| crystal | symmetry | case | theory | remark | result |
|---|---|---|---|---|---|
| LaIr₂GeP | P4/nmm, #129 | - | HISS+SOC | - | average DOS within approximately ±0.2 eV of the Fermi level 0.300 states/eV per atom |
| Pt2CuAl | I4/mmm | (100) surface, 4.0 Å film | DFT-LDA | - | average DOS within approximately ±0.2 eV of the Fermi level 0.405 states/eV per atom |
| Sc2C | R-3m | (10-11) surface, 14.1 Å film | GGA-PBEsol | - | average DOS within approximately ±0.2 eV of the Fermi level 0.917 states/eV per atom |
| MgNi₆Ga₈ intermetallic | R3̄, #148 | (101̄1)-oriented surface, film 11.2 angstroms in thickness | r2SCAN-L | - | average DOS within approximately ±0.2 eV of the Fermi level 0.376 states/eV per atom |
| SrMgAg₅ intermetallic | - | film with its surfaces parallel to the (100) planes, approximately 7 Å thick, with Cu on the outermost Ag sites | r²SCAN | doubtful | average DOS within approximately ±0.2 eV of the Fermi level 0.427 states/eV per atom |
| vanadium platinum boride (VPtB) | Cmcm, #63 | (001)-oriented surface, film 7.3 angstroms in thickness | r2SCAN+SOC | - | average DOS within approximately ±0.2 eV of the Fermi level 0.699 states/eV per atom |
| LaIn₆ intermetallic | P4/nbm, #125 | (101)-oriented surface, film 7.8 angstroms in thickness | r²SCAN | doubtful | average DOS within approximately ±0.2 eV of the Fermi level 0.395 states/eV per atom |
| iron cobalt germanide (Fe₂Co₅Ge) | Pbam, #55 | (100)-oriented surface, film 9.7 angstroms in thickness | GGA-PBEsol | - | average DOS within approximately ±0.2 eV of the Fermi level 0.943 states/eV per atom; degree of spin polarisation around E_F -36.87 %; largest atomic spin magnetic moment 2.928 Bohr magnetons |
| iron cobalt silicide (Fe₅Co₆Si) | Immm, #71 | (001)-oriented surface, film 11.8 angstroms in thickness | GGA-PBEsol | - | average DOS within approximately ±0.2 eV of the Fermi level 0.692 states/eV per atom; degree of spin polarisation around E_F -45.41 %; largest atomic spin magnetic moment 2.941 Bohr magnetons |
| tantalum tungsten titanium carbide (Ta₂WTiC₄) | - | film with its surfaces parallel to the (100) planes, approximately 9 Å thick, with Zr on the outermost Ti sites | HSE | - | average DOS within approximately ±0.2 eV of the Fermi level 0.321 states/eV per atom |
| Nb₅Mn₄Ru intermetallic | P4/mmm, #123 | (110)-oriented surface, film 6.5 angstroms in thickness | GGA-PBEsol | - | average DOS within approximately ±0.2 eV of the Fermi level 0.966 states/eV per atom; degree of spin polarisation around E_F -36.02 %; largest atomic spin magnetic moment 1.792 Bohr magnetons |
| CaAu2Si2 | I4/mmm | (100) surface, 6.5 Å film | HSE12+SOC | doubtful | average DOS within approximately ±0.2 eV of the Fermi level 0.198 states/eV per atom |
| Zr₂Rh₂In intermetallic | P4/mbm, #127 | (100)-oriented surface, film 7.5 angstroms in thickness | MGGAC | - | average DOS within approximately ±0.2 eV of the Fermi level 0.598 states/eV per atom |
| Y3Sb2Se | P-3m1 | (11-20) surface, 4.2 Å film | r²SCAN | - | average DOS within approximately ±0.2 eV of the Fermi level 0.533 states/eV per atom |
| cobalt platinum silicide (Co₂PtSi₂) | - | film with its surfaces parallel to the (100) planes, about 13 Å thick, orientation given in the ordered crystal's axes, with iridium in place of the outermost cobalt | GGA-PBEsol | - | average DOS within approximately ±0.2 eV of the Fermi level 0.645 states/eV per atom |
| gold tin antimonide (AuSn₅Sb₄) | I4/mmm, #139 | - | SG4 | - | average DOS within approximately ±0.2 eV of the Fermi level 0.550 states/eV per atom |
| NiAgCu₅ intermetallic | I4mm, #107 | (100)-oriented surface, film 6.6 angstroms in thickness | DFT-LDA | - | average DOS within approximately ±0.2 eV of the Fermi level 0.528 states/eV per atom |
| Sr₄Mg₅La intermetallic | P4/mmm, #123 | (101)-oriented surface, film 12.0 angstroms in thickness | WC | - | average DOS within approximately ±0.2 eV of the Fermi level 0.937 states/eV per atom |
| Cr₃Ru intermetallic | P4/mmm, #123 | (110)-oriented surface, film 6.0 angstroms in thickness | r2SCAN+rVV10 | doubtful: the run may have ended in a false, metastable or unconverged electronic or spin state | average DOS within approximately ±0.2 eV of the Fermi level 1.047 states/eV per atom; degree of spin polarisation around E_F 64.63 %; largest atomic spin magnetic moment 3.696 Bohr magnetons |
| CaSn4Se6 | Cmm2 | (010) surface, 8.8 Å film | GGA-PBEsol | doubtful | average DOS within approximately ±0.2 eV of the Fermi level 0.464 states/eV per atom |
| BaPtGe3 | I4mm | (100) surface, 4.6 Å film | GGA-PBEsol | - | average DOS within approximately ±0.2 eV of the Fermi level 0.697 states/eV per atom |
| ruthenium rhodium aluminum silicide (RuRhAlSi) | F4̄3m, #216 | (110)-oriented surface, film 8.3 angstroms in thickness | HSE | - | average DOS within approximately ±0.2 eV of the Fermi level 0.318 states/eV per atom |
| WMo₂Cr intermetallic | P4/mmm, #123 | (110)-oriented surface, film 4.3 angstroms in thickness | r2SCAN+rVV10 | - | average DOS within approximately ±0.2 eV of the Fermi level 1.021 states/eV per atom |
| 1T-CoSe₂ | - | atomically thin sheet, 1-layer-thick film | r²SCAN | - | average DOS within approximately ±0.2 eV of the Fermi level 0.684 states/eV per atom |
| Hf₄CN₃ (110) surface | P4/mmm, #123 | film 6.8 angstroms in thickness | GGA-PBEsol | doubtful | average DOS within approximately ±0.2 eV of the Fermi level 0.202 states/eV per atom |
| HgTl intermetallic | Pm3̄m, #221 | (110)-oriented surface, film 10.6 angstroms in thickness | r2SCAN+SOC | doubtful | average DOS within approximately ±0.2 eV of the Fermi level 0.527 states/eV per atom |
| titanium manganese selenide (TiMnSe₄) | C2/m, #12 | atomically thin sheet, N = 2 layers | rev-vdW-DF2 | - | average DOS within approximately ±0.2 eV of the Fermi level 0.375 states/eV per atom; degree of spin polarisation around E_F -34.90 %; largest atomic spin magnetic moment 2.639 Bohr magnetons |
| IrRh2CoAl4 | R-3m | (10-10) surface, 3.6 Å film | r²SCAN | - | average DOS within approximately ±0.2 eV of the Fermi level 0.411 states/eV per atom; degree of spin polarisation around E_F -19.75 %; largest atomic spin magnetic moment 1.866 Bohr magnetons |
| In₅N₃P₂ | R3m, #160 | - | HSE | - | average DOS within approximately ±0.2 eV of the Fermi level 0.061 states/eV per atom |
| Mn₃Fe intermetallic | P6₃/mmc, #194 | (0001)-oriented surface, film 11.7 angstroms in thickness | HSE | - | average DOS within approximately ±0.2 eV of the Fermi level 0.554 states/eV per atom |
| D019 MoIr₃ (101̄0) surface | - | film 9.5 angstroms in thickness | r²SCAN | - | average DOS within approximately ±0.2 eV of the Fermi level 0.609 states/eV per atom |
| Fe5O8 | C2/m | (100) surface, 14.3 Å film | r²SCAN | - | average DOS within approximately ±0.2 eV of the Fermi level 0.158 states/eV per atom; degree of spin polarisation around E_F -53.79 %; largest atomic spin magnetic moment 4.044 Bohr magnetons |